Calculated properties

compound & case & method & remark & log10 of the adsorption rate ratio Cu(111)/fluorinated Al$_{2}$O$_{3}$ at 150 °C \\
\hline
bare copper (Cu(111)) versus amorphous Al$_{2}$O$_{3}$ with F at 7.2 per nm² & initial uptake of tetrakis(tert-butoxo)hafnium with no inhibitor, precursor at 10 Pa & transition-state theory on rev-vdW-DF2//r2SCAN+rVV10 (no better than guessing on published processes) & this method missed its lab check on sticking probabilities; first steps on ideal surfaces, not a film's selectivity; one patch of a glass that a learned potential made; the slab has a lower form; this approach missed its lab check on selectivity; uptake on fluorinated Al2O3 may be too high & -5.1 \\